Q: What does PBE give for trigonal titanium dioxide (#154) (on the lattice of SnO2)?
A: The lowest optical phonon frequency at Γ (imaginary shown as negative) is 88.20 cm-1, the mean clamped-ion dielectric constant is 3.791, the mean long-wavelength refractive index is 1.947 and the signed birefringence (nε − nω) is 0.109.
Experiment gives unstrained TiO2 (anatase, I41/amd) a refractive index of 2.6 (at 589 nm, single listed index). Experiment gives unstrained TiO2 (rutile, P42/mnm) an electronic permittivity of 7.37 (weighted mean over directions) and a size of the birefringence of 0.287 (at 589 nm).